[DFT (r2SCAN)] alpha-quartz SiO2 (P3_221), N_{i} center, μ_tot(q = -1) = 0 μB, μ_tot(q = -2) = 1 μB, q = -1 in a metastable atomic configuration (remark: a lower electronic state was found; one charge is never the lowest (negative U); one vibration describes it poorly; such values missed their lab check): electron–phonon coupling strength (Huang–Rhys factor) in charge state -1, from the geometry of charge state -2 = 94, ħΩ (charge -1, -1/-2 configuration coordinate) = 25 meV, ħΩ (charge -2, -1/-2 configuration coordinate) = 40 meV, PL band width W(0 K) for hole capture by the -2 state = 0.66 eV